When the (001) surface of Y2Al3Si2 in C2/m (6.4 Å film) is calculated with r2SCAN, the mean density of states in a window of roughly ±0.2 eV centred on EF is 0.283 states/eV per atom.

When a (010) slab of orthorhombic Sc2WBiO8 in #65 (6.9 Å slab) is calculated with r2SCAN, the mean density of states in a window of roughly ±0.2 eV centred on EF is 0.139 states/eV per atom.

When rhombohedral La4AsTe3 in #166 is calculated with rev-vdW-DF2, the mean density of states in a window of roughly ±0.2 eV centred on EF is 0.468 states/eV per atom.

When a (110) slab of cubic YbPtSb in #216 (11.5 Å slab) is calculated with SOGGA, the mean density of states in a window of roughly ±0.2 eV centred on EF is 0.584 states/eV per atom.

When a (100) slab of tetragonal AlSnS2 in #140 (7.8 Å slab) is calculated with PBEsol, the mean density of states in a window of roughly ±0.2 eV centred on EF is 0.329 states/eV per atom.

When orthorhombic YZr2Ga in #63 is calculated with rMS-RPBEl, the mean density of states in a window of roughly ±0.2 eV centred on EF is 1.111 states/eV per atom.

We ran r2SCAN on the (100) surface of HfTiBi in Pnma (10.9 Å film) and found that its mean density of states in a window of roughly ±0.2 eV centred on EF is 0.843 states/eV per atom.

We ran HSE06 on D019 Ni3In and found that its mean density of states in a window of roughly ±0.2 eV centred on EF is 0.373 states/eV per atom, its spin polarisation of the electronic states near the Fermi level is -31.45 % and its largest local magnetic moment (spin contribution) is 0.621 Bohr magnetons.